Computed values

HfTi₂O₆ (space group C222), at 1 gigapascals; DFT-PBE; unit cell dimension a 5.778 Å; b 10.28 Å; length of lattice vector c 6.450 Å; density 3.208 g/cm^3; average distance from each atom to its closest neighbor 1.827 Å; shortest Ti–neighbor distance in the first coordination shell 1.811 Å
MgCd₂ZnS₄ (space group Pm), ε_biax = +1.2% in the (001) plane; DFT (LDA); theoretical E_gap 1.45 eV